| crystal | symmetry | method | remark | result |
|---|---|---|---|---|
| GdTi4Fe5(132) | P4/m, #83 | r2SCAN | - | work function Φ 3.4 eV |
| BaLaNiRuO6 | R3, #146 | r2SCAN | - | volumetric mass density 7.07 g/cm³; decomposition energy (negative if stable) 27 meV per atom; cohesive energy 5.68 eV/atom |
| Cu2GeO4 | I41/a | HSE06+D3 | - | theoretical energy gap 3.5 eV |
| ScTi4Co3Pd12 | R3m, #160 | r2SCAN | the magnetic order is undecided | total magnetic moment per atom 0.2 μB per atom |